Simulation summary

Hf$_4$S$_7$Se$_3$Sn (P3m1, No. 156), uniaxially strained by +0.8% along [11$\bar{2}$0]
functional: rev-vdW-DF2
E$_{strained}$ − E$_{unstrained}$: 0.520 meV/atom
σ (uniaxial, tension positive): 0.972 GPa

CsLaS2 (R-3m), +1.6% biaxial strain in the (11-20) plane, other dimensions held
functional: r2SCAN
E$_{strained}$ − E$_{unstrained}$: 4.553 meV/atom
average in-plane normal stress (+ tensile, − compressive): 1.396 GPa

hexagonal boron nitride, (0001) plane strained biaxially by -4.5%
functional: GFN1-xTB (tight binding)
E$_{strained}$ − E$_{unstrained}$: 144.9 meV/atom
average in-plane normal stress (+ tensile, − compressive): -62.61 GPa

TaRh3Co3Al (Amm2), +0.75% shear strain between [001] and [010]
functional: MACE-MPA-0 (machine-learned potential)
E$_{strained}$ − E$_{unstrained}$: 0.187 meV/atom
shearing stress: 0.606 GPa

B$_4$Ta$_3$Ti (Pmm2, No. 25), uniaxially strained by -2.4% along [001]
functional: PET-OMat-S (machine-learned potential)
E$_{strained}$ − E$_{unstrained}$: 10.49 meV/atom
σ (uniaxial, tension positive): -12.93 GPa

As$_2$Hg$_4$Sr (R$\bar{3}$m, No. 166), uniaxially strained by -2.4% along [11$\bar{2}$0]
functional: PET-OMAD-S (machine-learned potential)
E$_{strained}$ − E$_{unstrained}$: -1.046 meV/atom
σ (uniaxial, tension positive): 0.538 GPa

Hg$_5$S$_2$Te$_4$Zn (P3m1, No. 156), uniaxial [1$\bar{1}$00] strain of +2%, laterally clamped
functional: Stillinger-Weber (force field)
E$_{strained}$ − E$_{unstrained}$: 2.735 meV/atom
σ (uniaxial, tension positive): 1.490 GPa

Fe3Pt2Pd3 (P-4m2), +3% biaxial strain in the (001) plane
functional: MACE-MPA-0 (machine-learned potential)
E$_{strained}$ − E$_{unstrained}$: 15.84 meV/atom
average in-plane normal stress (+ tensile, − compressive): 5.383 GPa

As$_2$HfMn$_2$ (I4/mmm, No. 139), (110) plane strained biaxially by +0.5%
functional: PET-OMat-S (machine-learned potential)
E$_{strained}$ − E$_{unstrained}$: 0.553 meV/atom
average in-plane normal stress (+ tensile, − compressive): 1.107 GPa

Fr2ZnCdAs2 (P-6m2), +1% biaxial strain in the (0001) plane
functional: HSEsol+SOC
E$_{strained}$ − E$_{unstrained}$: 2.138 meV/atom
average in-plane normal stress (+ tensile, − compressive): 1.024 GPa

Cu2Sb-type manganese aluminum germanide, (001) in-plane biaxial strain of -2.25%, no out-of-plane cell relaxation
functional: SevenNet-l3i5 (machine-learned potential)
E$_{strained}$ − E$_{unstrained}$: 13.98 meV/atom
average in-plane normal stress (+ tensile, − compressive): -6.859 GPa

cubic Mn$_7$O$_{12}$Sr, (001) plane strained biaxially by -2%
functional: SevenNet-0 (machine-learned potential)
E$_{strained}$ − E$_{unstrained}$: 3.500 meV/atom
average in-plane normal stress (+ tensile, − compressive): -2.799 GPa

Bi$_2$CoHf$_3$Zr$_3$ (P$\bar{6}$2m, No. 189), (0001) in-plane biaxial strain of +1%, no out-of-plane cell relaxation
functional: PET-MAD-S 1.6 (machine-learned potential)
E$_{strained}$ − E$_{unstrained}$: 3.443 meV/atom
average in-plane normal stress (+ tensile, − compressive): 2.500 GPa

Co$_6$HfSi$_6$Zr$_2$ (C2/m, No. 12), +3.6% shear deformation between [010] and [001]
functional: CHGNet 0.3.0 (machine-learned potential)
E$_{strained}$ − E$_{unstrained}$: 3.472 meV/atom
shearing stress: 2.361 GPa

CdNi$_4$Y (F$\bar{4}$3m, No. 216), (001) plane strained biaxially by +1%
functional: PET-OMat-S (machine-learned potential)
E$_{strained}$ − E$_{unstrained}$: 1.750 meV/atom
average in-plane normal stress (+ tensile, − compressive): 1.907 GPa

Co$_5$Ga$_6$ (Immm, No. 71), uniaxially strained by +1% along [100]
functional: r2SCAN
E$_{strained}$ − E$_{unstrained}$: 0.894 meV/atom
σ (uniaxial, tension positive): 2.486 GPa

Ge$_3$NiY$_2$ (P6/mmm, No. 191), (11$\bar{2}$0) in-plane biaxial strain of +3%, no out-of-plane cell relaxation
functional: PET-OMat-S (machine-learned potential)
E$_{strained}$ − E$_{unstrained}$: 20.57 meV/atom
average in-plane normal stress (+ tensile, − compressive): 5.160 GPa

RhSnTe (P2$_1$/c, No. 14), (010) plane strained biaxially by +3%
functional: PBEsol
E$_{strained}$ − E$_{unstrained}$: 22.87 meV/atom
average in-plane normal stress (+ tensile, − compressive): 5.338 GPa

Mn13Fe3 (Amm2), +2.4% biaxial strain in the (100) plane
functional: SevenNet-0 (machine-learned potential)
E$_{strained}$ − E$_{unstrained}$: 4.579 meV/atom
average in-plane normal stress (+ tensile, − compressive): 2.722 GPa

SnS2 (R-3m), +1% biaxial strain in the (10-10) plane
functional: r²SCAN+D3(BJ)
E$_{strained}$ − E$_{unstrained}$: 1.069 meV/atom
average in-plane normal stress (+ tensile, − compressive): 0.807 GPa

CGe$_2$MoWY$_2$ (Cm, No. 8), uniaxially strained by -3% along [001]
functional: r2SCAN
E$_{strained}$ − E$_{unstrained}$: 8.468 meV/atom
σ (uniaxial, tension positive): -4.901 GPa

87R-carborundum, (0001) in-plane biaxial strain of +2.4%, no out-of-plane cell relaxation
functional: PET-OMAD-S+D3(BJ) (machine-learned potential)
E$_{strained}$ − E$_{unstrained}$: 20.87 meV/atom
average in-plane normal stress (+ tensile, − compressive): 12.99 GPa

nickelphosphide (trinickel phosphide), uniaxially strained by +2.4% along [001]
functional: MACE-MPA-0 (machine-learned potential)
E$_{strained}$ − E$_{unstrained}$: 2.612 meV/atom
σ (uniaxial, tension positive): 3.071 GPa

palmierite-type strontium orthovanadate, (10$\bar{1}$0) in-plane biaxial strain of +2%, no out-of-plane cell relaxation
functional: PBEsol
E$_{strained}$ − E$_{unstrained}$: 6.993 meV/atom
average in-plane normal stress (+ tensile, − compressive): 4.127 GPa

Hf3Ta3Si4 (Amm2), -2% uniaxial strain along [100]
functional: PET-OMAD-S (machine-learned potential)
E$_{strained}$ − E$_{unstrained}$: 3.683 meV/atom
σ (uniaxial, tension positive): -3.615 GPa

Cd3CaO4 (Cmmm), +1% biaxial strain in the (001) plane, other dimensions held
functional: PBEsol
E$_{strained}$ − E$_{unstrained}$: 2.187 meV/atom
average in-plane normal stress (+ tensile, − compressive): 2.924 GPa

AgCu (R$\bar{3}$m, No. 166), uniaxially strained by +0.75% along [0001]
functional: MACE-MPA-0 (machine-learned potential)
E$_{strained}$ − E$_{unstrained}$: 0.341 meV/atom
σ (uniaxial, tension positive): 0.955 GPa

Hg$_3$MgS$_4$ (R3m, No. 160), (0001) in-plane biaxial strain of +2.4%, no out-of-plane cell relaxation
functional: MS0
E$_{strained}$ − E$_{unstrained}$: 11.19 meV/atom
average in-plane normal stress (+ tensile, − compressive): 2.962 GPa

C$_4$H$_9$N (P2$_1$/c, No. 14), +4.5% shear deformation between [100] and [010]
functional: r²SCAN+D3(BJ)
E$_{strained}$ − E$_{unstrained}$: 0.330 meV/atom
shearing stress: 0.273 GPa

delafossite copper(I) gallium oxide (R$\bar{3}$m, No. 166), +3.38% shear deformation between [1$\bar{1}$00] and [0001]
functional: r2SCAN
E$_{strained}$ − E$_{unstrained}$: 1.218 meV/atom
shearing stress: 1.038 GPa

delafossite silver indium oxide (R$\bar{3}$m, No. 166), (11$\bar{2}$0) plane strained biaxially by -1%
functional: r2SCAN
E$_{strained}$ − E$_{unstrained}$: 2.695 meV/atom
average in-plane normal stress (+ tensile, − compressive): -2.728 GPa

A15 trimolybdenum silicide (Pm$\bar{3}$n, No. 223), uniaxial [001] strain of -4.5%, laterally clamped
functional: PBEsol
E$_{strained}$ − E$_{unstrained}$: 52.83 meV/atom
σ (uniaxial, tension positive): -27.45 GPa